formula; symmetry; case; functional; remark; result
wurtzite aluminum nitride; No. 186; defect pair of C on the N site and S on the N site (C_{N}–S_{N}), charge +1, spin 1/2, about Cs symmetry, nucleus: Al with 3 N at 1.88 to 1.90 Å and 1 C at 1.94 Å, 1.94 Å from the atom with the most spin, mean of 2 alike; PBEsol on HSE06 geometries; -; "quadrupole coupling constant C_Q(²⁷Al) -4.64 MHz; site spin magnetisation (Voronoi-cell integration) 0.005 electrons"
GaAlAs2 (P-4m2) with Si on 6.25% of the Al sites (6.8×10²⁰ cm⁻³); -; ordered alloy, periodic array of neutral dopants, at the undoped r2SCAN lattice, no spin-orbit coupling; LAK on r2SCAN geometries; not checked against measurements; "Γ-valley energy relative to the conduction band minimum in the undoped host 0.143 eV; change from undoped to doped in the band-edge-referenced energy of the conduction valley at k = 0 -0.020 eV; Γ→M conduction valley energy at fraction 0.94 relative to the conduction band edge (undoped host) 0.248 eV; change on doping of the conduction-band valley energy at 0.94 from Γ to M relative to E_C 0.007 eV"
AlIr; No. 221; Si on the Ir site (Si_{Ir}); r²SCAN; -; "Si Bader charge -0.91 e; atomic magnetic moment of silicon 0 μ_B; Ω_rel 2.7 Å3; minimum Si-Al distance 2.61 Å; minimum Si-Ir distance 2.97 Å"
Al/Ni-terminated NiAl(110) with N in a subsurface interstitial position; -; N coverage 10.0 atoms/nm² (7 per cell), most weakly bound atom at its most stable site 2.15–4.3 Å below the surface, the rest staying adsorbed; rev-vdW-DF2; the layer reconstructs the surface, and other reconstructions may be lower; "frozen-host frequency of the lowest-lying of the three vibrational modes of the nitrogen atom 365 cm⁻¹; vibrational wavenumber of N in the frozen host (intermediate mode of three) 564 cm⁻¹; highest of the three vibrational frequencies of N (host atoms fixed) 662 cm⁻¹"
4-atom Al nanocluster on the (101) face of α-cristobalite SiO₂ carrying 2.4 Me3SiO groups/nm² and 2.4 OH groups/nm²; -; lowest-energy geometry found, no chemical reaction with the support; r2SCAN+rVV10; "this method missed its lab check; may include a change of the surface itself; an atom lies within the surface; rests on an intact structure that is metastable against reacting with the surface"; "E_form per atom (vs. bulk metal) 1.87 eV; energy released per atom on forming the adsorbed cluster from free gas-phase atoms (positive if exothermic) 1.87 eV; splitting energy into 2-atom + 2-atom adsorbed clusters 2.90 eV"
HfZrO4; Pc; C on O's site next to F on O's site, polar orthorhombic phase, Hf and Zr in alternate (001) planes, charge 0, spin 1/2, on the O site with 1 Hf and 2 Zr at a mean 2.11 Å and the O site with 2 Hf and 2 Zr at a mean 2.19 Å, about C1 symmetry, nucleus: O with 2 Hf at 2.12 to 2.23 Å and 2 Zr at 2.15 to 2.27 Å, 2.55 Å from the atom with the most spin; r2SCAN on HSE06 geometries; "this charge is never the stable one; in a test radical the isotropic part was over 25% off the all-electron value"; "¹⁷O isotropic hyperfine coupling constant -25.9 MHz; anisotropic part b of the ¹⁷O hyperfine interaction (A∥ = a_iso + 2b) -8.80 MHz"
one additional He atom incorporated in an amorphous Ta₃₆Si₁₄N₅₀ matrix; -; average over simulation cells, zero-point energy not included; r²SCAN; "not checked against measurements; a cell of the glass isn't fully settled; the glass itself settled at a site, which makes this unsure; a most stable site has a host atom moved to another place, and a lower one may have been missed; a learned potential made the glass"; E_s at the lowest-energy site per atom, relative to gas-phase He 0.69 eV
cuprous oxide (Cu₂O); No. 224; H at an interstitial site (Hᵢ), overall spin moment 1 μB when the defect charge is 0, 0 μB when it is -1, metastable arrangement when it is 0; HISS + one-dimensional multiphonon theory with HSE06 coupling; "one vibration describes it poorly; from an extrapolated curve; other routes probably dominate; such values missed their lab check badly, and real capture can be far faster"; hole trapping cross-section at 300 K, direct multiphonon mechanism, trap charge -1 before capture 1.3e-23 cm²
amorphous mixed oxide of indium, gallium and zinc in the atomic proportions 2:1:1; -; "In atom (with a share of the trapped electrons; neighbours O at 2.07, 2.12, 2.17, 2.22 and 2.46 Å; nearest metal In at 2.82 Å; 2.6 Å from the defect) at an O vacancy (charge 0; the missing O was bonded to 2 In, 1 Ga and 1 Zn; nearest metals Ga at 2.2 Å, Zn at 2.2 Å, In at 2.3 Å, In at 2.6 Å and In at 3.0 Å)"; r²SCAN; "such values missed their lab check, which had only other elements; a learned potential made the glass; includes a lasting rearrangement of the glass"; "QCC C_Q for In-115 274 MHz; η (EFG) 0.82"
ordered Mg₀.₁₂₅Zn₀.₈₇₅Se; No. 216; Bi on the Se site (Bi_{Se}), ordered alloy, 16e site, 4 Zn neighbours at a mean 2.47 Å, pure elements as reservoirs; rev-vdW-DF2 with HSE06 band edges; not checked against measurements; "defect formation energy at mid-gap 3.10 eV; favoured charge state with the Fermi energy at the middle of the band gap 0.00 e"
CH₃CH₂OH adsorbed on CH₂CHCH₂-precovered Ru(0001) with 2.9 CH₂CHCH₂ per nm²; -; slab area 1.02 × 10⁻¹⁴ cm² per cell; RPBE//rev-vdW-DF2; the same calculation in rev-vdW-DF2 missed its lab check on clean surfaces; adsorption energy E_ads (negative = bound) 0.32 eV
HfS2 (P-3m1) with N on 2.08% of the S sites (6.2×10²⁰ cm⁻³); -; bulk layered crystal, periodic array of neutral dopants, at the undoped r2SCAN+rVV10 lattice, no spin-orbit coupling; r2SCAN on r2SCAN+rVV10 geometries; not checked against measurements; "distance of the Fermi level below the top of the valence band when as many holes are added to the undoped host's rigid bands 0.126 eV; N(E_F) of the undoped host with rigid bands at the same hole concentration 5.1e+21 per eV per cm³"